| Compound | Space group | Case | Method | Remark | Result |
|---|---|---|---|---|---|
| ZrSiO4 | I41/amd, No. 141 | vacancy-P pair (V_Zr–P_Si), charge -3, C2v symmetry, atom: the defect's P, with 4 O as neighbours | DFT (r2SCAN) | - | highest local vibrational mode (LVM) frequency with only this atom allowed to move 832 1/cm; single-atom vibrational frequency along the axis of intermediate stiffness with all other atoms frozen 751 1/cm; lowest vibrational wavenumber from the single-atom partial Hessian (all other atoms frozen) 636 1/cm |
| beta-Si3N4 | - | H-B pair (H_i–B_Si), charge 0, C1 symmetry, atom: the defect's B, with 3 N as neighbours | DFT (r2SCAN) | - | highest local vibrational mode (LVM) frequency with only this atom allowed to move 957 1/cm; single-atom vibrational frequency along the axis of intermediate stiffness with all other atoms frozen 890 1/cm; lowest vibrational wavenumber from the single-atom partial Hessian (all other atoms frozen) 551 1/cm |
| Si | - | Si-Bi pair (Si_i–Bi_Si), charge 0, Cs symmetry, atom: the defect's Si, with 4 Si and 1 Bi as neighbours | HSE06 at r²SCAN's lattice | further local modes may be missing | ωE (stiffest axis, all other atoms clamped, 64-site cell, 1 k-point) 382 1/cm |
| zinc-blende SiGe | - | H-B pair (H_i–B_Ge), an ordered alloy, charge 0, C3v symmetry, atom: the defect's B, with 1 H and 3 Si as neighbours | DFT (r2SCAN) | - | highest local vibrational mode (LVM) frequency with only this atom allowed to move 581 1/cm; single-atom vibrational frequency along the axis of intermediate stiffness with all other atoms frozen 580 1/cm; lowest vibrational wavenumber from the single-atom partial Hessian (all other atoms frozen) 524 1/cm |